Σ = 5 (310) CSL boundary in Cu containing a monovacancy at the site of large atomic volume
functional: PET-MAD (a learned potential)
segregation energy per point defect: 0.17 eV
excess volume V_ex: 0.923 Å

Σ11(332) grain boundary in Cu with S in hole 1 and O in hole 2 and O for its tight atom
functional: PET-MAD (a learned potential)
segregation energy per point defect: -0.321 eV
grain boundary energy: 0.254 J/m^2
excess volume V_ex: 1.32 Å

C-doped Mo Σ3(111) grain boundary (interstitial site 3, 2-fold supercell)
functional: PET-MAD (a learned potential)
segregation energy per point defect: -0.588 eV
grain boundary energy: 1.52 J/m^2
excess volume V_ex: 0.375 Å

O-doped Cu Σ3(112) grain boundary (interstitial site 1, 2-fold supercell)
functional: PET-MAD (a learned potential)
segregation energy per point defect: -0.819 eV
excess volume V_ex: 0.449 Å

Σ11(113) iridium grain boundary with hydrogen segregated to interstices 1 and 2
functional: r2SCAN
segregation energy per point defect: -0.403 eV
grain boundary energy: -0.454 J/m^2
excess volume V_ex: 0.532 Å

Σ11(113) boundary of molybdenum with S solute in interstice 1
functional: r2SCAN
segregation energy per point defect: -2.97 eV
grain boundary energy: 0.595 J/m^2
excess volume V_ex: 0.631 Å
specific resistance: 1.132 fΩ m²

Σ7 twist (111) grain boundary in Cu with C in hole 1 and C for its roomy atom and its tight atom taken out
functional: PET-MAD (a learned potential)
segregation energy per point defect: -0.708 eV
grain boundary energy: -0.0175 J/m^2
excess volume V_ex: 0.589 Å

a Σ11(113) grain boundary in Cu with S for its roomy atom, in a 3-fold cell
functional: r2SCAN
segregation energy per point defect: -0.229 eV
grain boundary energy: 0.241 J/m^2
excess volume V_ex: 0.627 Å

a Σ11(113) grain boundary in Ir with Si for its roomy atom
functional: r2SCAN
segregation energy per point defect: -0.269 eV
grain boundary energy: 0.246 J/m^2
excess volume V_ex: 1.22 Å
specific resistance: 1.124 fΩ m²

a (20-23) grain boundary in Ru with C in hole 2 and S in hole 3 and S for its tight atom, in a 2-fold cell
functional: PET-MAD (a learned potential)
segregation energy per point defect: -0.179 eV
excess volume V_ex: 0.814 Å

(10-13) GB in Ru (configuration 2, 2× supercell) with one vacancy at the open site and one at the compressed site
functional: r2SCAN (our DFT code, relaxing)
segregation energy per point defect: -0.718 eV
grain boundary energy: 2.66 J/m^2
excess volume V_ex: 0.525 Å
specific resistance: 0.7549 fΩ m²

a Σ5(210) grain boundary in Co with B in hole 1 and H in hole 3
functional: PET-OMATPES (a learned potential)
segregation energy per point defect: -1.30 eV
grain boundary energy: -1.52 J/m^2
excess volume V_ex: 0.500 Å

(11-22) grain boundary in Ru with C at interstitial sites 2 and 3
functional: LDA (VASP, on a learned potential's structure)
segregation energy per point defect: -1.09 eV
grain boundary energy: -0.613 J/m^2

Σ = 9 (114) CSL boundary in tungsten whose interstitial voids 1 and 3 are occupied by H and C respectively
functional: r2SCAN
segregation energy per point defect: -1.65 eV
excess volume V_ex: 0.504 Å
specific resistance: 1.312 fΩ m²

W Σ9(221) GB with two B interstitials (sites 1 and 3)
functional: PET-MAD (a learned potential)
segregation energy per point defect: -2.92 eV
grain boundary energy: -0.382 J/m^2
excess volume V_ex: 0.667 Å

a Σ11(332) grain boundary in Mo with O in hole 1
functional: r2SCAN
segregation energy per point defect: -2.45 eV
excess volume V_ex: 0.406 Å
specific resistance: 1.066 fΩ m²

Σ5(310) grain boundary in Mo with C in hole 3 and O for its roomy atom and O for its tight atom
functional: PET-MAD (a learned potential)
segregation energy per point defect: -1.50 eV
excess volume V_ex: 1.96 Å

Σ13(510) grain boundary in W with substitutional S at the loose site
functional: PET-MAD (a learned potential)
segregation energy per point defect: -1.89 eV
excess volume V_ex: 0.951 Å

(20-23) grain boundary in Ru with O at interstitial sites 1 and 2
functional: PET-MAD (a learned potential)
segregation energy per point defect: -1.51 eV
grain boundary energy: -0.0905 J/m^2
excess volume V_ex: 0.664 Å

Σ27(115) CSL boundary in rhodium with interstice 2 occupied by H and the tight-site host atom replaced by P
functional: PET-MAD (a learned potential)
segregation energy per point defect: -0.484 eV
excess volume V_ex: 1.05 Å

Σ3 twist (110) grain boundary in W with F in hole 1 and S for its roomy atom
functional: PET-MAD (a learned potential)
segregation energy per point defect: -2.53 eV
excess volume V_ex: 1.10 Å

Σ11(332) GB in Mo with interstitial S (site 3) and substitutional O (compressed site)
functional: PET-MAD (a learned potential)
segregation energy per point defect: -1.99 eV
excess volume V_ex: 0.985 Å

a Σ5(310) grain boundary in W with P in hole 1
functional: LDA (VASP, on a learned potential's structure)
segregation energy per point defect: -2.69 eV

Σ27(115) grain boundary in Co with its tight atom taken out
functional: PET-MAD (a learned potential)
segregation energy per point defect: -1.87 eV
grain boundary energy: 1.21 J/m^2
excess volume V_ex: 0.193 Å

W Σ5(310) GB + H_i (site 1, ×2 cell)
functional: r2SCAN (VASP, on a learned potential's structure, coarse mesh)
segregation energy per point defect: -0.968 eV

Ir Σ11(113) grain boundary with Cl substituted at the tight site in a 3-fold supercell
functional: PET-MAD (a learned potential)
segregation energy per point defect: -0.0747 eV
excess volume V_ex: 0.584 Å

a Σ5(310) grain boundary in Ir with B for its tight atom
functional: PET-MAD (a learned potential)
segregation energy per point defect: 0.58 eV
excess volume V_ex: 0.972 Å

a Σ5(210) grain boundary in Cu with Si in hole 1
functional: PET-MAD (a learned potential)
segregation energy per point defect: -0.336 eV
grain boundary energy: 0.595 J/m^2
excess volume V_ex: 1.03 Å

Σ5(310) boundary in iridium with B occupying interstice 1 and C occupying interstice 2
functional: r2SCAN (our DFT code, relaxing)
segregation energy per point defect: -1.57 eV
excess volume V_ex: 0.698 Å
specific resistance: 0.8161 fΩ m²

S-doped Ru (10-12) GB (interstitial site 1)
functional: PET-MAD (a learned potential)
segregation energy per point defect: -0.597 eV
excess volume V_ex: 0.847 Å

a Σ3(112) grain boundary in Mo with C in hole 2 and S for its tight atom, in a 2-fold cell
functional: PET-MAD (a learned potential)
segregation energy per point defect: -0.594 eV
grain boundary energy: -0.196 J/m^2
excess volume V_ex: 0.765 Å

a Σ13(320) grain boundary in Rh with S in hole 1 and Si for its roomy atom and P for its tight atom
functional: r2SCAN (VASP, on a learned potential's structure, coarse mesh)
segregation energy per point defect: -1.15 eV
grain boundary energy: -0.549 J/m^2